Simulation summary

1. amorphous InGaZnO4, O atom (bonded to 2 In and 2 Zn; 3.70 Å from the defect) at an O vacancy (charge 0; the missing O was bonded to 1 In and 2 Zn; nearest metals Zn at 1.9 Å, In at 1.9 Å, Zn at 2.3 Å, Ga at 2.8 Å and Ga at 3.0 Å): HSE06 on r2SCAN geometries (remark: such values missed their lab check; a learned potential made the glass) ¹⁷O QCC (C_Q) 3.43 MHz